rev-vdW-DF2//r2SCAN+rVV10 gives the reaction [C6H6N]* + MoO2Cl2 → Cl* + [C6H6N]MoO2Cl at a full inhibitor layer of aniline (bound by aniline + OH* → C6H6N* + H2O; 4.2 per nm²) on amorphous HfO2 with 6.7 OH/nm² (in-plane cell area 1.19 nm²) (remark: not checked against measurements; in the adsorbed product the ligand only bridges to the surface; one patch of a glass that a learned potential made) an energy change of reaction from isolated reactants to adsorbed products of 0.28 eV.

RPBE//r2SCAN+rVV10 predicts that the reaction H(g) + NH2* → NH* + H2(g) (abstraction by a radical) at a surface C atom at a step's edge on otherwise H-terminated 4H-SiC(0001) with bilayer steps (H on an adjacent C, 2.62 nm² surface cell) (remark: not checked against measurements) has a reaction energy ΔE, separated reactants → separated products of -0.74 eV.

r2SCAN+rVV10//rev-vdW-DF2 predicts that the Langmuir–Hinshelwood step RhF6* + SiH3* → RhF5* + SiH3F* on the Si termination of RhSi(011) (structure type MnP, lattice constants b < a < c) (remark: this method puts whole depositions too far uphill) has a reaction energy for separately adsorbed reactants and products of -2.05 eV.

optB88-vdW//rev-vdW-DF2 predicts that CHCHCHCHCH* + O* → CHCHCHCHC* + OH* on W(110) (remark: not checked against measurements) has a reaction energy for separately adsorbed reactants and products of 0.64 eV.